crystal	space group	case	method	remark	result
rhombohedral RbMg$_{4}$Sb$_{3}$ (rubidium magnesium antimonide)	R-3m	indium substituting for magnesium (4-fold site), substitution level 1/16	LDA	doubtful: it includes the strain energy of another functional's geometry	substitution energy E$_{sub}$ 1.11 eV
rhombohedral Al$_{7}$P$_{3}$AsSb$_{3}$	R3m	sulfur substituting for phosphorus (site 2 of 3), substitution level 1/9	r²SCAN+D3(BJ)	doubtful: it includes the strain energy of another functional's geometry	substitution energy E$_{sub}$ 0.34 eV
tetragonal intermetallic Ta$_{3}$IrRh$_{2}$	P4/mmm	neutral missing tantalum atom (next to 8 Rh and 4 Ta), 24-atom cell, chemical potentials of the pure elements	SevenNet-l3i5 (machine-learned potential)	-	ΔE$_{f}$ 1.36 eV
monoclinic B$_{5}$As$_{3}$Sb$_{2}$	C2	-	r²SCAN	-	a-axis length 11.09 Å; unit-cell edge length b 4.971 Å; c-axis lattice parameter 7.846 Å; D$_{calc}$ 5.655 g/cm3; mean nearest-neighbour (NN) spacing 2.113 Å; β (conventional cell) 134.8 deg
SrZnOTe	P63mc	(11-20) surface, 6.2 Å film	N12	doubtful: it includes the strain energy of another functional's geometry	surface energy γ 0.41 J/m²
monoclinic Ba$_{4}$GeTeIBr	P2/m	-	HSEsol	-	calculated VBM–CBM gap 0.42 eV
tetragonal intermetallic IrZnGa$_{4}$	I4/mcm	neutral missing iridium atom, 24-site supercell	vdW-DF	-	density of states within about 0.4 eV of the Fermi energy 0.398 states/eV per atom
InGa3Se3S	-	Zn substituting for Ga (next to 1 In, 1 S and 2 Se) in a sheet, 1 in 12	r²SCAN+rVV10	doubtful	E$_{vac}$ − E$_{CBM}$ 5.51 eV
triclinic Cd$_{2}$SiGeP$_{3}$As	P1	-	r²SCAN	-	calculated VBM–CBM gap 1.42 eV
β-Nb$_{2}$C	-	(10-10) surface plane, 6.2 Å thin film	r²SCAN	-	work function 3.52 eV
monoclinic TiV$_{2}$WSi$_{8}$ (titanium vanadium tungsten silicide)	P2	neutral missing silicon atom (site 1 of 8), 36-atom cell, chemical potentials of the pure elements	r²SCAN+SOC	-	ΔE$_{f}$ 1.53 eV
A15 Cr$_{3}$Ge	-	aluminum substituting for germanium, substitution level 1/8	HSE06	-	density of states within about 0.4 eV of the Fermi energy 0.524 states/eV per atom